Formula & Symmetry & System & Method & Remark & Result \\
\hline
MgTbCo & Pnma & - & GGA-PBE & 4f levels left out & calculated band gap on the k-point mesh, which may exceed the true gap (0 if below 0.1 eV) 0.00 eV \\
SrAl$_2$Si$_2$ & P$\bar{3}$m1 & +2% [0001] uniaxial strain & GGA-PBEsol & - & cell volume per atom 22 Å³ per atom \\
Ba$_2$VNbO$_6$ & P4/mmm & - & GGA-PBEsol & - & bulk elastic modulus 161 GPa \\
ZrTa$_4$C$_5$ & C2/m & +1.6% (001) biaxial strain & GGA-PBEsol & - & electronic density of states near the Fermi level (within about 0.2 eV) 0.294 states/eV per atom; strain energy 12.42 meV/atom; average in-plane stress (tensile positive) 10.67 GPa \\
Sr$_2$ZrTiO$_6$ & P4/mmm & - & GGA-PBE & - & calculated energy band gap 1.9 eV \\
Hf2Zr2S7Se & Cm & - & PET-MAD-S 1.6 (machine-learned potential) & - & cell volume per atom 24 Å³ per atom \\
FeNiGe & P6$_3$/mmc & - & GGA-PBE & - & electronic density of states near the Fermi level (within about 0.2 eV) 1.014 states/eV per atom; DOS spin polarization near E$_F$ -56.64 %; largest on-site spin moment 2.300 Bohr magnetons \\
Fe$_2$CoNi & P4/mmm & (001)-plane biaxial strain: +1%, cell clamped out of plane & PW91 & - & calculated energy band gap 0.0 eV \\